Simulation summary

Within SOGGA, a (010)-oriented surface of monoclinic InZnGeAs3 [No. 8] (film thickness 6.1 Å) is found to have an ionisation energy of 4.89 eV.

MgLaPt [P31m] was studied in HSE12s, where its density of electronic states g(E) within roughly 0.4 eV on either side of the Fermi level equals 0.623 states/eV per atom.

A (110)-oriented surface of tetragonal TaKN2 [No. 122] (film thickness 6.1 Å) was studied in HSE06, where its surface energy per unit area equals 1.78 J m-2.

A (100)-oriented surface of tetragonal Ga2InAs2Sb [No. 119] (film thickness 10.5 Å) was studied in optPBE-vdW, where its ionisation energy equals 4.76 eV.

Within PET-MAD-S 1.6+D3(BJ) (machine-learned potential), monoclinic Cd3MgS2Te2 [No. 8] is found to have a VRH shear modulus G of 14.21 GPa, an E_VRH of 38.83 GPa, a νH of 0.366, a polycrystalline longitudinal sound velocity of 3.693 km/s, a polycrystalline transverse sound velocity of 1.698 km/s and a Debye temperature (elastic) of 186.1 K.

A (110)-oriented surface of cubic AuSr2Sb [No. 225] (film thickness 13.7 Å) was studied in HISS+SOC, where its computed energy gap equals 0.53 eV.

Within r2SCAN, a thin film exposing the (001) face of Y2O3 (roughly 13 Å in thickness, outermost Y sites occupied by Lu) is found to have a CBM depth below vacuum of 1.55 eV.

Al substituting for Si in CdSiAs2 [P-4m2] (1 in 8) was studied in LDA, where its density of electronic states g(E) within roughly 0.4 eV on either side of the Fermi level equals 0.255 states/eV per atom.